Formula  Space group  Case  Theory  Result
SnCsIBr2  P4/mmm, #123  +2% [110] uniaxial strain  LDA  energy relative to the unstrained cell 1.010 meV/atom; uniaxial stress, positive in tension 0.398 GPa
Fe3CoPt3Ni5  Pmm2  +2% biaxial strain in the (001) plane  PET-OMat-S (machine-learned potential)  energy relative to the unstrained cell 7.239 meV/atom; mean in-plane stress, positive in tension 4.518 GPa
Si4Ge3C  P-43m, #215  -1.5% [111] uniaxial strain, lateral dimensions fixed  PET-OMAD-S (machine-learned potential)  energy relative to the unstrained cell 1.961 meV/atom; uniaxial stress, positive in tension -2.544 GPa
HgCdSe2  P-4m2, #115  (001) biaxial strain, ε∥ = +1%, ε⊥ = 0  Stillinger-Weber (force field)  energy relative to the unstrained cell 2.027 meV/atom; mean in-plane stress, positive in tension 1.141 GPa
ZnMgTe2  P3m1, #156  +1% (0001) biaxial strain  LDA  energy relative to the unstrained cell 1.502 meV/atom; mean in-plane stress, positive in tension 0.757 GPa
zinc metasilicate  Imm2, #44  -3% [010] uniaxial strain  PET-OMAD-S (machine-learned potential)  energy relative to the unstrained cell 7.653 meV/atom; uniaxial stress, positive in tension -9.448 GPa
Cd3Se2Te  Cmc21, #36  -2.4% [100] uniaxial strain  PET-OMAD-S+D3(BJ) (machine-learned potential)  energy relative to the unstrained cell 2.119 meV/atom; uniaxial stress, positive in tension -0.960 GPa
Ga2AsSb  P3m1  +1% biaxial strain in the (0001) plane  PET-OMAD-S (machine-learned potential)  energy relative to the unstrained cell 1.823 meV/atom; mean in-plane stress, positive in tension 1.142 GPa
PtZrS4  P2/m, #10  -3% (100) biaxial strain  PBE+D3(BJ)  energy relative to the unstrained cell 17.39 meV/atom; mean in-plane stress, positive in tension -4.705 GPa
SnGeO4  I-4m2, #119  -1.2% [001] uniaxial strain  PBE  energy relative to the unstrained cell 0.845 meV/atom; uniaxial stress, positive in tension -1.689 GPa
Ge2SiN4  I-42d, #122  +3% [100] uniaxial strain  MACE-MPA-0+D3(BJ) (machine-learned potential)  energy relative to the unstrained cell 5.673 meV/atom; uniaxial stress, positive in tension 5.628 GPa
rutile TiO2  P42/mnm  +2.25% shear strain between [100] and [001]  PET-OMAD-S (machine-learned potential)  energy relative to the unstrained cell 1.883 meV/atom; shear stress 2.604 GPa
AlGa3In3Sb7  R3m, #160  -2% [0001] uniaxial strain  LAK  energy relative to the unstrained cell 3.687 meV/atom; uniaxial stress, positive in tension -1.766 GPa
Bi3Sb  R3m, #160  (0001) biaxial strain, ε∥ = +1.5%, ε⊥ = 0  PBEsol  energy relative to the unstrained cell 5.111 meV/atom; mean in-plane stress, positive in tension 1.598 GPa
Ti4CN3  R-3m  +0.75% biaxial strain in the (0001) plane  PET-OMAD-S (machine-learned potential)  energy relative to the unstrained cell 1.675 meV/atom; mean in-plane stress, positive in tension 3.765 GPa
CdMgSSe  P3m1, #156  -1.6% (10-10) biaxial strain  AM05  energy relative to the unstrained cell 2.953 meV/atom; mean in-plane stress, positive in tension -1.100 GPa
Cd3Mg3S4Se2  Cm, #8  [010], [001] shear strain component = +3.38%  SevenNet-l3i5+D3(BJ) (machine-learned potential)  energy relative to the unstrained cell 2.282 meV/atom; shear stress 1.105 GPa
Zn6STe5  Cm, #8  -1% (010) biaxial strain  PBE  energy relative to the unstrained cell 1.932 meV/atom; mean in-plane stress, positive in tension -0.925 GPa
tungsten disulfide  P63/mmc, #194  (0001) biaxial strain, ε∥ = +2%, ε⊥ = 0  PET-OMat-S+D3(BJ) (machine-learned potential)  energy relative to the unstrained cell 11.86 meV/atom; mean in-plane stress, positive in tension 5.214 GPa
rubidium-intercalated graphite (RbC8)  -  -1.5% [010] uniaxial strain  PBE  energy relative to the unstrained cell 5.391 meV/atom; uniaxial stress, positive in tension -8.555 GPa
perovskite-type rubidium niobate  Amm2, #38  -1.5% (001) biaxial strain  PET-OMat-S (machine-learned potential)  energy relative to the unstrained cell 5.255 meV/atom; mean in-plane stress, positive in tension -3.896 GPa
MoWC2  Pmm2, #25  -0.8% [010] uniaxial strain  SevenNet-0 (machine-learned potential)  energy relative to the unstrained cell 0.691 meV/atom; uniaxial stress, positive in tension -2.642 GPa
MoZnBa2O6  Fm-3m, #225  -0.75% (001) biaxial strain  MACE-MPA-0 (machine-learned potential)  energy relative to the unstrained cell 0.578 meV/atom; mean in-plane stress, positive in tension -0.931 GPa
SnGe7Si4  P3m1  +3% biaxial strain in the (0001) plane  BLYP  energy relative to the unstrained cell 17.92 meV/atom; mean in-plane stress, positive in tension 3.567 GPa